DFT results

Within harmonic transition-state theory on rev-vdW-DF2, MoO(CH3)Cl3* dissociation into MoOCl3* and CH3* on Mo(110) (remark: this method missed its lab check on barriers; a lower path, on which other bonds change too, may exist; a reactant or product has no intact minimum) is found to have a common logarithm of the rate constant of the back reaction in s⁻¹ per site, at 300 °C and unit coverages of -3.0.
Within harmonic transition-state theory on RPBE//rev-vdW-DF2, the reaction cyclo[CH2CH2CH2CH2CH2]* → cyclo[CH2CH2CH2CH2CH]* + H* on Ru(10-15) is found to have a common logarithm of the rate constant of the back reaction in s⁻¹ per site, at 300 °C and unit coverages of 5.6 and a log10 of the reactive sticking probability at 300 °C of -8.9.